Compound, Symmetry, System, Theory, Result
silver zinc iodide Ag2ZnI4, No. 31, "(110) facet, I termination above AgI, from the bulk band edges", r2SCAN+rVV10, electron affinity 3.61 eV
YCo3B2, P6/mmm, "(0001) surface, ending in half a plane of Co over YB2", DFT-r2SCAN, E_surf 2.49 J m-2
indium titanium oxide In2TiO5, No. 62, "(101) facet, TiO2 termination above InO, from the bulk band edges", DFT-HSE06, E_vac − E_VBM 7.72 eV
Rh2O3(II)-type Ga2O3, -, Al_Ga, r2SCAN with HSE06 band edges, ZPL energy for electron capture by the +1 charge state 3.29 eV; structural relaxation energy after a defect of charge +1 captures an electron 1.44 eV; average vibrational quantum for electron capture by a centre of charge +1 61 meV; lower-bound Huang-Rhys factor for capture of an electron by the defect with charge +1 23.8; classical CC-diagram barrier to nonradiative electron trapping by a defect of charge +1 0.59 eV; emission peak energy for radiative electron capture in charge state +1 1.84 eV